Calculated properties

compound  case  functional  remark  result
H2O2 on clean monoclinic HfO2(-111)  non-dissociative adsorption, θ = 0.76 nm⁻²  r2SCAN+rVV10  at best metastable, as a reacted form is lower in r2SCAN+rVV10  adsorbate net charge from Bader analysis -0.07 e; vacuum level shift upon adsorption 0.26 eV
TiHCl3 adspecies on the Al termination of Al3Ti(110)  -  rev-vdW-DF2  -  q_ads (Bader) -1.71 e; ΔΦ (after minus before adsorption) at one adsorbate per 1.4 nm² 0.30 eV; ω_max of the adsorbate (harmonic) 1325 1/cm